DFT results

Hf₂MnIr₂NiAl₂ (P4̄m2), in the unit cell of Ti₂MnIr₂NiAl₂ / BLYP / density of states within about 0.2 eV of the Fermi level 0.442 states/eV per atom
Y₂SbO₂ (I4/mmm) / LAK / density of states within about 0.2 eV of the Fermi level 0.123 states/eV per atom